GGA-PBEsol gives Ir₄Pd₃Au₃ (No. 59) (superlattice period 2 + 2) a mean distance from Au to its 12 nearest neighbours of 2.808 Å.
DFT-LDA gives Co₄AgAuZn₂ (No. 10) (superlattice period 1 + 1) a mean distance from Au to its 12 nearest neighbours of 2.615 Å and a mean distance from Ag to its 12 nearest neighbours of 2.613 Å.